| formula | space group | system | method | remark | result |
|---|---|---|---|---|---|
| 4H-SiC | - | substitutional Ta on the Si site, 4H structure, k site of the Si sublattice, defect charge +1, 1e20 defects per cm³, phonon-carrier scattering excluded | r2SCAN + T-matrix and Boltzmann transport | this method missed its lab check on dopants that give free carriers; the defect's scattering is probably a little low | average defect scattering rate of 2 THz phonons from the force-constant difference alone 0.20 ns⁻¹; average defect scattering rate of 3 THz phonons from the force-constant difference alone 1.1 ns⁻¹; average defect scattering rate of 4 THz phonons from the force-constant difference alone 3.7 ns⁻¹; average defect scattering rate of 6 THz phonons from the force-constant difference alone 29 ns⁻¹; average defect scattering rate of 8 THz phonons from the force-constant difference alone 88 ns⁻¹; average defect scattering rate of 12 THz phonons from the force-constant difference alone 31 ns⁻¹ |
| beta-Ga2O3 | No. 12 | substitutional Si on the Ga site, tetrahedrally coordinated Ga site, charge state +1, free-carrier scattering neglected, defect concentration 1 × 10²⁰ cm⁻³ | PBEsol (partly with r2SCAN force constants) + T-matrix and Boltzmann transport | the same calculation in r2SCAN missed its lab check on dopants that give free carriers; the defect's scattering is probably a little low | average defect scattering rate of 1.5 THz phonons from the force-constant difference alone 1.0 ns⁻¹; average defect scattering rate of 2 THz phonons from the force-constant difference alone 8.7 ns⁻¹; average defect scattering rate of 3 THz phonons from the force-constant difference alone 40 ns⁻¹; average defect scattering rate of 4 THz phonons from the force-constant difference alone 52 ns⁻¹; average defect scattering rate of 6 THz phonons from the force-constant difference alone 58 ns⁻¹ |